formula; symmetry; case; functional; mean density of states in a window of roughly ±0.4 eV centred on EF [states/eV per atom]
Ru3FeSc2C2P2; No. 8; -; vdW-DF2; 0.473
WNb5C2N4; No. 156; boron dopant on a nitrogen site (site 4 of 4), 1 in 16; DFT-r2SCAN; 0.339
Pd6Y2P3; No. 157; neutral phosphorus interstitial, 33-atom cell; DFT-PBEsol; 0.418
Cu2AuPt9; No. 123; -; r2SCAN+SOC; 0.858
Ag2SnGeTe4; Fmm2; neutral Te vacancy (site 1 of 2), 32-atom cell; DFT-r2SCAN; 0.115
InNi3Au; No. 12; -; TM; 1.038
Sc8C3Se4O; R-3m; Br substituting for Se (site 1 of 2), 1 in 8; DFT-HSE06; 0.272
RhIrMo4Nb2; No. 6; -; r2SCAN+SOC; 0.992